DFT results

Compound  Theory  Density [g/cm³]  Mean distance to the nearest neighbour [Å]  Lattice constant a [Å]  Lattice constant c [Å]  Mean distance from the Si site to its 11 nearest neighbours [Å]  experiment
hexagonal dinickel silicide  r2SCAN meta-GGA  7.559  2.311  3.872  4.923  2.449  density = 7.91 g/cm³ (θ, hexagonal, high-temperature), a = 3.805, c = 4.89 Å (θ (Ni2In type))